1. half-Heusler MgPdSb: RPBE (remark: not checked against measurements) ballistic-limit conductance per cross-sectional area, current crossing the (001) plane 0.628 ×10¹⁵ S/m², ballistic-limit conductance per cross-sectional area, current crossing the (110) plane 0.615 ×10¹⁵ S/m², ballistic-limit conductance per cross-sectional area, current crossing the (111) plane 0.643 ×10¹⁵ S/m², orientation-averaged ballistic conductance per unit area 0.629 ×10¹⁵ S/m²